Relaxed structures from a DFT study of CH3O adsorbed on Mo(110) precovered with 1.1 PhMe per nm²

They can include metastable forms and reference structures, such as a clean host or a free molecule. Learned potentials proposed many of the starting structures, and made any amorphous part.

A slab (C15H19Mo100O), relaxed in rev-vdW-DF2 with the first 50 atoms held:
135
Lattice="13.6343 0 0 -4.5448 12.8545 0 0 0 25" pbc="T T F"
Mo 0 0 6
Mo 2.727 0 6
Mo 5.454 0 6
Mo 8.181 0 6
Mo 10.907 0 6
Mo -0.909 2.571 6
Mo 1.818 2.571 6
Mo 4.545 2.571 6
Mo 7.272 2.571 6
Mo 9.998 2.571 6
Mo -1.818 5.142 6
Mo 0.909 5.142 6
Mo 3.636 5.142 6
Mo 6.363 5.142 6
Mo 9.089 5.142 6
Mo -2.727 7.713 6
Mo 0 7.713 6
Mo 2.727 7.713 6
Mo 5.454 7.713 6
Mo 8.181 7.713 6
Mo -3.636 10.284 6
Mo -0.909 10.284 6
Mo 1.818 10.284 6
Mo 4.545 10.284 6
Mo 7.272 10.284 6
Mo 0.909 1.286 8.226
Mo 3.636 1.286 8.226
Mo 6.363 1.286 8.226
Mo 9.089 1.286 8.226
Mo 11.816 1.286 8.226
Mo 0 3.856 8.226
Mo 2.727 3.856 8.226
Mo 5.454 3.856 8.226
Mo 8.181 3.856 8.226
Mo 10.907 3.856 8.226
Mo -0.909 6.427 8.226
Mo 1.818 6.427 8.226
Mo 4.545 6.427 8.226
Mo 7.272 6.427 8.226
Mo 9.999 6.427 8.226
Mo -1.818 8.998 8.226
Mo 0.909 8.998 8.226
Mo 3.636 8.998 8.226
Mo 6.363 8.998 8.226
Mo 9.089 8.998 8.226
Mo -2.727 11.569 8.226
Mo 0 11.569 8.226
Mo 2.727 11.569 8.226
Mo 5.454 11.569 8.226
Mo 8.181 11.569 8.226
Mo 5.45 0.004 10.439
Mo 7.271 2.584 10.442
Mo 9.999 2.562 10.446
Mo 12.709 2.59 10.44
Mo -1.812 5.138 10.442
Mo 3.632 5.138 10.449
Mo 8.177 7.719 10.441
Mo -3.633 10.287 10.449
Mo -0.917 10.277 10.446
Mo 4.536 10.274 10.434
Mo -1.81 12.841 10.446
Mo 10.911 0.001 10.473
Mo 13.627 0.006 10.46
Mo 1.813 2.57 10.471
Mo 4.558 2.565 10.451
Mo 6.353 5.143 10.462
Mo 9.096 5.138 10.47
Mo 0.899 5.155 10.453
Mo -2.719 7.71 10.47
Mo 0.012 7.72 10.45
Mo 2.728 7.704 10.464
Mo 5.453 7.715 10.455
Mo 1.809 10.289 10.472
Mo 7.269 10.293 10.468
Mo 3.631 12.852 10.473
Mo 0.904 1.281 12.549
Mo 9.027 1.34 12.56
Mo 11.777 1.26 12.626
Mo 2.736 3.879 12.563
Mo 5.431 3.875 12.588
Mo 8.158 3.868 12.581
Mo 1.837 6.418 12.595
Mo 4.549 6.445 12.603
Mo 7.274 6.431 12.603
Mo 9.936 6.468 12.604
Mo -1.824 9.009 12.565
Mo 0.919 8.992 12.576
Mo 3.654 9.006 12.599
Mo 6.364 8.986 12.588
Mo 9.077 9.009 12.605
Mo 2.81 11.53 12.616
Mo 8.242 11.516 12.63
Mo -2.748 11.591 12.599
Mo 6.327 1.284 12.683
Mo 0.016 3.836 12.75
Mo 10.929 3.841 12.691
Mo -0.905 6.411 12.675
Mo 0.005 11.582 12.68
Mo 5.44 11.594 12.656
Mo 3.612 1.299 12.755
O 6.958 12.412 14.068
C 11.105 5.629 14.582
C 1.574 12.328 14.579
H 10.222 6.264 14.839
H 2.465 11.703 14.84
C -0.87 12.533 14.819
C 6.29 0.9 14.873
C 3.796 1.128 14.939
C 5.119 1.715 14.915
C 12.11 3.4 14.874
C -0.196 3.988 14.942
C 10.911 4.199 14.874
C -0.078 5.433 14.891
C -1.24 6.265 14.863
C 0.288 11.666 14.854
H 12.019 2.371 15.24
H 0.868 5.87 15.231
H -1.821 12.101 15.161
H 7.216 1.255 15.331
H 5.215 2.75 15.261
H 8.794 4.256 15.35
H -1.208 7.259 15.314
H 2.986 1.685 15.415
H 0.605 3.417 15.417
H 1.035 9.69 15.355
C 7.031 12.325 15.5
H 9.572 2.672 15.623
H -0.723 9.908 15.602
C 9.722 3.762 15.695
C 0.257 10.406 15.683
H 6.945 11.271 15.803
H 7.999 12.732 15.837
H 10.747 0.053 15.935
H 9.861 4.024 16.761
H 0.442 10.632 16.751

A slab (C15H19Mo100O), relaxed in rev-vdW-DF2 with the first 50 atoms held:
135
Lattice="13.6343 0 0 -4.5448 12.8545 0 0 0 25" pbc="T T F"
Mo 0 0 6
Mo 2.727 0 6
Mo 5.454 0 6
Mo 8.181 0 6
Mo 10.907 0 6
Mo -0.909 2.571 6
Mo 1.818 2.571 6
Mo 4.545 2.571 6
Mo 7.272 2.571 6
Mo 9.998 2.571 6
Mo -1.818 5.142 6
Mo 0.909 5.142 6
Mo 3.636 5.142 6
Mo 6.363 5.142 6
Mo 9.089 5.142 6
Mo -2.727 7.713 6
Mo 0 7.713 6
Mo 2.727 7.713 6
Mo 5.454 7.713 6
Mo 8.181 7.713 6
Mo -3.636 10.284 6
Mo -0.909 10.284 6
Mo 1.818 10.284 6
Mo 4.545 10.284 6
Mo 7.272 10.284 6
Mo 0.909 1.286 8.226
Mo 3.636 1.286 8.226
Mo 6.363 1.286 8.226
Mo 9.089 1.286 8.226
Mo 11.816 1.286 8.226
Mo 0 3.856 8.226
Mo 2.727 3.856 8.226
Mo 5.454 3.856 8.226
Mo 8.181 3.856 8.226
Mo 10.907 3.856 8.226
Mo -0.909 6.427 8.226
Mo 1.818 6.427 8.226
Mo 4.545 6.427 8.226
Mo 7.272 6.427 8.226
Mo 9.999 6.427 8.226
Mo -1.818 8.998 8.226
Mo 0.909 8.998 8.226
Mo 3.636 8.998 8.226
Mo 6.363 8.998 8.226
Mo 9.089 8.998 8.226
Mo -2.727 11.569 8.226
Mo 0 11.569 8.226
Mo 2.727 11.569 8.226
Mo 5.454 11.569 8.226
Mo 8.181 11.569 8.226
Mo 5.438 0 10.449
Mo 4.544 2.563 10.436
Mo -1.808 5.141 10.448
Mo 6.36 5.141 10.433
Mo 0.903 5.158 10.433
Mo 8.179 7.718 10.437
Mo -3.63 10.295 10.443
Mo 1.824 10.285 10.448
Mo -1.817 12.84 10.437
Mo 6.344 12.849 10.437
Mo 8.156 0.013 10.459
Mo 13.623 0.009 10.482
Mo -0.908 2.572 10.472
Mo 1.818 2.568 10.48
Mo 7.264 2.591 10.456
Mo 10.004 2.559 10.454
Mo 3.641 5.14 10.476
Mo 9.08 5.143 10.47
Mo -0.001 7.714 10.452
Mo 2.721 7.719 10.451
Mo 5.458 7.693 10.457
Mo 10.9 7.719 10.468
Mo -0.902 10.278 10.469
Mo 4.564 10.271 10.459
Mo 7.29 10.287 10.454
Mo 0.961 1.232 12.604
Mo 9.147 1.277 12.587
Mo 8.193 3.826 12.59
Mo -0.039 3.862 12.65
Mo 2.684 3.916 12.594
Mo 10.836 3.909 12.599
Mo -0.902 6.403 12.604
Mo 1.796 6.423 12.604
Mo 10.035 6.397 12.613
Mo 4.509 6.469 12.579
Mo -1.805 8.995 12.586
Mo 0.907 8.986 12.605
Mo 3.602 9.015 12.588
Mo -2.728 11.568 12.573
Mo 0.025 11.556 12.585
Mo 2.74 11.553 12.579
Mo 5.453 11.601 12.583
Mo 8.151 11.57 12.577
Mo 3.649 1.288 12.682
Mo 6.386 1.262 12.746
Mo 11.8 1.325 12.658
Mo 5.453 3.834 12.663
Mo 7.26 6.45 12.66
Mo 6.332 9.028 12.737
Mo 9.077 8.992 12.685
O -0.321 2.155 14.047
C 3.911 3.097 14.611
C 8.822 7.213 14.621
C 4.904 0.835 14.828
C 6.368 2.843 14.789
C 5.216 3.707 14.843
C 7.518 6.594 14.843
C 6.362 7.45 14.794
C 7.813 9.465 14.834
C 6.262 1.383 14.916
C 3.732 1.669 14.859
H 3.04 3.741 14.873
H 9.697 6.58 14.892
C 8.987 8.64 14.868
C 6.459 8.91 14.914
H 7.328 3.263 15.128
H 5.403 7.025 15.127
H 7.916 10.503 15.178
H 0.248 12.656 15.183
H 5.283 4.679 15.338
H 7.456 5.621 15.335
H 9.9 9.013 15.335
H 2.83 1.306 15.355
C -0.275 2.124 15.484
H 8.293 1.009 15.581
H 4.42 9.272 15.569
H 5.46 10.713 15.587
H 2.697 12.431 15.607
C 7.266 0.664 15.789
H -0.318 1.076 15.82
H 0.66 2.595 15.826
C 5.444 9.626 15.777
H 12.497 2.683 15.878
H 7.05 0.841 16.86
H 5.658 9.46 16.851

A slab (C15H19Mo100O), relaxed in rev-vdW-DF2 with the first 50 atoms held:
135
Lattice="13.6343 0 0 -4.5448 12.8545 0 0 0 25" pbc="T T F"
Mo 0 0 6
Mo 2.727 0 6
Mo 5.454 0 6
Mo 8.181 0 6
Mo 10.907 0 6
Mo -0.909 2.571 6
Mo 1.818 2.571 6
Mo 4.545 2.571 6
Mo 7.272 2.571 6
Mo 9.998 2.571 6
Mo -1.818 5.142 6
Mo 0.909 5.142 6
Mo 3.636 5.142 6
Mo 6.363 5.142 6
Mo 9.089 5.142 6
Mo -2.727 7.713 6
Mo 0 7.713 6
Mo 2.727 7.713 6
Mo 5.454 7.713 6
Mo 8.181 7.713 6
Mo -3.636 10.284 6
Mo -0.909 10.284 6
Mo 1.818 10.284 6
Mo 4.545 10.284 6
Mo 7.272 10.284 6
Mo 0.909 1.286 8.226
Mo 3.636 1.286 8.226
Mo 6.363 1.286 8.226
Mo 9.089 1.286 8.226
Mo 11.816 1.286 8.226
Mo 0 3.856 8.226
Mo 2.727 3.856 8.226
Mo 5.454 3.856 8.226
Mo 8.181 3.856 8.226
Mo 10.907 3.856 8.226
Mo -0.909 6.427 8.226
Mo 1.818 6.427 8.226
Mo 4.545 6.427 8.226
Mo 7.272 6.427 8.226
Mo 9.999 6.427 8.226
Mo -1.818 8.998 8.226
Mo 0.909 8.998 8.226
Mo 3.636 8.998 8.226
Mo 6.363 8.998 8.226
Mo 9.089 8.998 8.226
Mo -2.727 11.569 8.226
Mo 0 11.569 8.226
Mo 2.727 11.569 8.226
Mo 5.454 11.569 8.226
Mo 8.181 11.569 8.226
Mo 5.448 0.003 10.447
Mo -0.904 2.564 10.439
Mo 4.535 2.564 10.44
Mo 0.909 5.141 10.435
Mo 2.725 7.717 10.434
Mo 8.178 7.726 10.443
Mo -3.63 10.287 10.447
Mo 1.835 10.283 10.447
Mo 4.551 10.295 10.45
Mo 6.358 12.842 10.448
Mo 2.705 0.012 10.46
Mo 8.176 0.006 10.464
Mo 13.616 0 10.452
Mo 1.81 2.592 10.456
Mo 7.269 2.579 10.467
Mo 10.014 2.562 10.457
Mo -1.81 5.139 10.471
Mo 3.626 5.133 10.473
Mo 6.363 5.14 10.462
Mo 9.077 5.147 10.459
Mo 0.004 7.693 10.454
Mo 5.455 7.721 10.465
Mo 10.898 7.716 10.451
Mo -0.889 10.274 10.46
Mo 7.278 10.281 10.47
Mo 3.675 1.28 12.583
Mo 6.363 1.279 12.595
Mo 9.068 1.29 12.59
Mo 2.778 3.822 12.587
Mo 8.241 3.806 12.63
Mo 5.45 3.893 12.65
Mo 10.856 3.902 12.612
Mo 4.518 6.442 12.587
Mo 7.226 6.433 12.65
Mo 10 6.438 12.587
Mo -0.938 6.461 12.585
Mo -1.857 9.021 12.583
Mo 6.391 8.969 12.593
Mo 9.082 8.982 12.61
Mo -2.718 11.555 12.589
Mo -0.013 11.59 12.582
Mo 2.708 11.578 12.587
Mo 5.45 11.567 12.571
Mo 8.201 11.553 12.583
Mo 0.94 1.264 12.739
Mo 11.833 1.286 12.68
Mo 0 3.841 12.658
Mo 1.795 6.451 12.663
Mo 0.873 9.028 12.741
Mo 3.607 9.015 12.684
O 6.969 4.721 14.062
C 12.079 3.071 14.609
C 3.353 7.221 14.634
C 13.093 0.822 14.839
C 0.903 2.842 14.793
C -0.256 3.694 14.841
C 0.893 7.457 14.793
C 2.343 9.474 14.835
C 0.81 1.382 14.916
C 11.916 1.642 14.862
H 11.199 3.701 14.875
C 2.05 6.602 14.85
H 4.227 6.59 14.905
C 3.518 8.65 14.87
C 0.988 8.918 14.914
H 1.86 3.271 15.128
H -0.065 7.031 15.128
H 2.446 10.511 15.183
H 8.447 12.64 15.186
H 11.004 1.271 15.333
H -0.2 4.668 15.333
H 1.985 5.628 15.34
H 4.43 9.025 15.338
C 7.047 4.671 15.498
H 2.852 1.025 15.559
H -1.05 9.277 15.571
H -0.011 10.718 15.601
H -2.731 12.438 15.6
C 1.83 0.672 15.778
H 6.978 3.621 15.823
H 8.005 5.107 15.819
C -0.026 9.63 15.782
H 6.212 5.252 15.919
H 1.625 0.849 16.852
H 0.185 9.455 16.855

A slab (C15H19Mo100O), relaxed in rev-vdW-DF2 with the first 50 atoms held:
135
Lattice="13.6343 0 0 -4.5448 12.8545 0 0 0 25" pbc="T T F"
Mo 0 0 6
Mo 2.727 0 6
Mo 5.454 0 6
Mo 8.181 0 6
Mo 10.907 0 6
Mo -0.909 2.571 6
Mo 1.818 2.571 6
Mo 4.545 2.571 6
Mo 7.272 2.571 6
Mo 9.998 2.571 6
Mo -1.818 5.142 6
Mo 0.909 5.142 6
Mo 3.636 5.142 6
Mo 6.363 5.142 6
Mo 9.089 5.142 6
Mo -2.727 7.713 6
Mo 0 7.713 6
Mo 2.727 7.713 6
Mo 5.454 7.713 6
Mo 8.181 7.713 6
Mo -3.636 10.284 6
Mo -0.909 10.284 6
Mo 1.818 10.284 6
Mo 4.545 10.284 6
Mo 7.272 10.284 6
Mo 0.909 1.286 8.226
Mo 3.636 1.286 8.226
Mo 6.363 1.286 8.226
Mo 9.089 1.286 8.226
Mo 11.816 1.286 8.226
Mo 0 3.856 8.226
Mo 2.727 3.856 8.226
Mo 5.454 3.856 8.226
Mo 8.181 3.856 8.226
Mo 10.907 3.856 8.226
Mo -0.909 6.427 8.226
Mo 1.818 6.427 8.226
Mo 4.545 6.427 8.226
Mo 7.272 6.427 8.226
Mo 9.999 6.427 8.226
Mo -1.818 8.998 8.226
Mo 0.909 8.998 8.226
Mo 3.636 8.998 8.226
Mo 6.363 8.998 8.226
Mo 9.089 8.998 8.226
Mo -2.727 11.569 8.226
Mo 0 11.569 8.226
Mo 2.727 11.569 8.226
Mo 5.454 11.569 8.226
Mo 8.181 11.569 8.226
Mo 13.616 -0.001 10.447
Mo 12.726 2.565 10.437
Mo 0.912 5.14 10.429
Mo 6.371 5.138 10.445
Mo 9.087 5.131 10.434
Mo 2.727 7.716 10.437
Mo -0.877 10.275 10.449
Mo 4.55 10.295 10.446
Mo 6.357 12.845 10.447
Mo 0.904 12.852 10.45
Mo 2.705 0.009 10.461
Mo 8.173 0.005 10.474
Mo 1.813 2.591 10.457
Mo 4.551 2.565 10.452
Mo 7.273 2.571 10.455
Mo 10.006 2.565 10.47
Mo -1.816 5.138 10.475
Mo 3.629 5.14 10.477
Mo -2.729 7.716 10.467
Mo 0.006 7.699 10.456
Mo 5.447 7.717 10.463
Mo 8.187 7.711 10.464
Mo -3.627 10.278 10.46
Mo 1.836 10.281 10.456
Mo 7.271 10.285 10.457
Mo 3.671 1.266 12.583
Mo 6.359 1.29 12.615
Mo 9.071 1.294 12.586
Mo 2.765 3.816 12.585
Mo 5.47 3.848 12.605
Mo 8.184 3.865 12.601
Mo 10.858 3.924 12.616
Mo -0.863 6.413 12.566
Mo 4.6 6.387 12.608
Mo 7.265 6.425 12.588
Mo -1.842 8.981 12.639
Mo 6.387 8.993 12.59
Mo 9.019 9.038 12.63
Mo -2.712 11.559 12.571
Mo -0.019 11.58 12.587
Mo 2.701 11.573 12.589
Mo 5.457 11.57 12.571
Mo 8.209 11.562 12.592
Mo 0.929 1.261 12.747
Mo 11.831 1.292 12.678
Mo 0.008 3.827 12.664
Mo 1.834 6.446 12.667
Mo 10.029 6.425 12.651
Mo 0.855 9.011 12.741
Mo 3.628 8.993 12.669
O 10.284 8.116 14.069
C 12.089 3.093 14.614
C 3.41 7.235 14.613
C 13.083 0.834 14.827
C 0.911 2.843 14.802
C -0.241 3.705 14.848
C 2.107 6.62 14.848
C 0.956 7.484 14.814
C 2.416 9.495 14.804
C 0.805 1.384 14.921
C 11.911 1.666 14.855
H 11.213 3.731 14.877
H 4.287 6.601 14.878
C 3.584 8.662 14.852
C 1.059 8.943 14.917
H 1.871 3.264 15.137
H 2.526 10.534 15.148
H 0.001 7.061 15.161
H 8.427 12.654 15.18
H 10.999 1.303 15.334
H -0.175 4.681 15.333
H 4.502 9.033 15.314
H 2.047 5.652 15.352
C 10.134 8.134 15.499
H 2.838 1.017 15.588
H -0.949 9.345 15.634
H 0.112 10.765 15.607
H -2.746 12.431 15.591
C 1.813 0.662 15.787
H 9.158 7.696 15.761
C 0.084 9.681 15.807
H 10.185 9.175 15.855
H 10.943 7.538 15.951
H 1.593 0.823 16.86
H 0.33 9.521 16.875
